First-principles data

Task: estimate the r2SCAN+SOC result for the (110) facet of MoRh (#123) (9.6 Å thin film).
Answer: surface energy 3.1 J/m²

Q: What does PET-OMat-S (machine-learned potential) give for the (0001) facet of Pd2Sn3 (#194) (6.5 Å thin film)?
A: The surface energy is 0.6 J/m².

Task: estimate the PET-OMat-S (machine-learned potential) result for the (100) facet of MnAl3 (#136) (15.5 Å thin film).
Answer: surface energy 1.6 J/m²

Q: What does r²SCAN give for the (110) facet of Sr2Ca2In2N (#141) (3.6 Å thin film)?
A: The surface energy is 0.6 J/m².

Task: estimate the HSE result for the (110) surface of BaPdCuGa2 (P4/nmm) (4.4 Å film) (remark: doubtful: it includes the strain energy of another functional's geometry).
Answer: surface energy 0.7 J/m²

Task: estimate the rMS-RPBEl result for the (100) facet of Fe2PdNi (#139) (5.4 Å thin film) (remark: doubtful: it includes the strain energy of another functional's geometry).
Answer: surface energy 2.2 J/m²

Q: What does GGA-PBEsol give for the (101) facet of Nb2Ni (#140) (11.4 Å thin film)?
A: The surface energy is 2.7 J/m².

Q: What does PET-MAD-S 1.6+D3(BJ) (machine-learned potential) give for the (100) surface of BaS3 (Aea2) (13.7 Å film)?
A: The surface energy is 0.4 J/m².

Task: estimate the r2SCAN+rVV10 result for the (110) facet of Y5Ir4Ni (#123) (7.1 Å thin film).
Answer: surface energy 1.7 J/m²

Task: estimate the mBEEF result for the (110) facet of HfAgZn (#107) (10.8 Å thin film) (remark: doubtful: it includes the strain energy of another functional's geometry).
Answer: surface energy 1.3 J/m²

Task: estimate the MACE-MPA-0 (machine-learned potential) result for the (100) facet of NiPS (#29) (10.9 Å thin film).
Answer: surface energy 0.5 J/m²

Q: What does PET-OMat-S (machine-learned potential) give for the (11-20) surface of CdSnAsSb (R3m) (4.4 Å film)?
A: The surface energy is 0.3 J/m².

Q: What does r²SCAN give for the (11-20) facet of MgZn3Te4 (#156) (6.5 Å thin film)?
A: The surface energy is 0.3 J/m².

Task: estimate the GGA-PBEsol result for the (010) facet of W2GeSi3 (#71) (7.9 Å thin film).
Answer: surface energy 2.4 J/m²

Task: estimate the r²SCAN result for the (010) facet of Mg2Cd2STe3 (#8) (6.7 Å thin film).
Answer: surface energy 0.4 J/m²

Q: What does GGA-PBEsol give for the (010) facet of CaYO2Cl (#12) (7.9 Å thin film)?
A: The surface energy is 0.8 J/m².

Q: What does r2SCAN+SOC give for the (10-10) facet of SrMgAl4 (#191) (4.0 Å thin film)?
A: The surface energy is 1.0 J/m².

Task: estimate the r²SCAN result for the (11-20) surface of In5NP4 (R3m) (4.0 Å film).
Answer: surface energy 0.5 J/m²

Q: What does vdW-DF3-opt2 give for the (11-20) surface of Zr2InN (R-3m) (9.8 Å film) (remark: doubtful: it includes the strain energy of another functional's geometry)?
A: The surface energy is 1.8 J/m².

Q: What does AM05 give for the (11-20) facet of La6RhCo2 (#162) (13.9 Å thin film) (remark: doubtful: it includes the strain energy of another functional's geometry)?
A: The surface energy is 1.0 J/m².

Q: What does r²SCAN give for the (001) facet of K2TeBr4I2 (#12) (19.3 Å thin film)?
A: The surface energy is 0.1 J/m².

Q: What does DFT-LDA give for the (001) facet of AgZn4 (#71) (6.8 Å thin film) (remark: doubtful: it includes the strain energy of another functional's geometry)?
A: The surface energy is 1.4 J/m².

Q: What does HSE give for the (010) facet of La3In2Ga2 (#12) (6.2 Å thin film) (remark: doubtful: it includes the strain energy of another functional's geometry)?
A: The surface energy is 1.0 J/m².

Task: estimate the GGA-PBEsol result for the (110) facet of tetragonal germanium phosphide (10.0 Å thin film).
Answer: surface energy 0.7 J/m²